First-principles data

| Compound | Symmetry | Method | Remark | d_min(Tl–first shell) [angstrom] |
|---|---|---|---|---|
| TlSbF6 | R-3m | r2SCAN | doubtful: two programs disagree under PBEsol | 2.950 |